Calculated properties

formula	case	functional	remark	result
substrate-free Hf0.5Zr0.5O2 film with a thickness of 6 cation layers, cut parallel to the (001) plane of the polar Pca21 crystal	H2O coverage of 2 per 26 Å² on each side, polar axis along [001], Hf and Zr on alternating planes, faces identified by the as-cut polarization	r2SCAN on r2SCAN+rVV10 geometries	the same calculation in r2SCAN+rVV10 missed its lab check; the film left that phase as it relaxed, and what it became depends on the search; rough, as the bare film leaves this phase	adsorption energy per H2O relative to the bare film (negative if favorable) -1.448 eV
a free-standing (001) film of 2 cation layers cut from polar orthorhombic (Pca21) HfO2	polar axis c, with 2 H2O taken up on each face and 1 × (H⁺ taken off on the positive face and H⁺ added on the negative face) per 26 Å² cell	HSE06 on r2SCAN+rVV10 geometries	not checked against measurements; rough, as the bare film leaves this phase	energy change per cell on H2O uptake, relative to the bare film (negative if favourable) -4.410 eV